First-principles data

Compound; Symmetry; Theory; Heat of formation [eV/atom]
Sc5Sb4Se; No. 87; DFT-r2SCAN; -1.26
Ir4Si5; P-4c2; DFT-r2SCAN; -0.68
NiO2 (nickel dioxide); No. 12; DFT-r2SCAN; -0.83
MgZnSi2N4; No. 4; DFT-r2SCAN; -1.17
Ag2CdBi; No. 25; r2SCAN+rVV10; 0.08
Cr3Tc2C4; No. 160; DFT-r2SCAN; 0.08
LiZn2GaO4; I-42m; DFT-r2SCAN; -1.91
ThMo2Ge2; No. 74; DFT-r2SCAN; -0.32
Ag2Br; No. 63; rev-vdW-DF2; -0.15
KV3Mo2O14; No. 8; DFT-r2SCAN; -2.29
SrSc2S4; No. 62; DFT-HSE06; -2.24
BeAs; Cmcm; DFT-r2SCAN; -0.09